Calculated properties

HSE06 run on CrMgO4 (space group C2/m), nitrogen atom occupying an oxygen lattice site (NO) (site 3 of 5), 1/32 substitution finished: calculated maximum gap around the Fermi energy = 2.401 eV, calculated highest occupied to lowest unoccupied eigenvalue gap = 2.401 eV, net spin magnetic moment per cell = 1 Bohr magnetons, maximum spin magnetic moment on a single atom = 0.602 Bohr magnetons